DFT results

VRh (Cmmm), (201) surface by r²SCAN -> E$_{surf}$ 2.5 J m⁻²
orthorhombic intermetallic Ca$_2$Pd$_2$Bi (#43) by r²SCAN -> formation energy from the elements -0.7 eV atom⁻¹
trigonal Hf$_2$C (hafnium carbide) (#164) by DFT-LDA -> elastic shear modulus 73 GPa, Young's modulus 189 GPa
tetragonal ZnLaPO (#129) by r2SCAN+rVV10 -> theoretical band gap 0.9 eV; vs observed: band gap = 1.5 eV (approximate)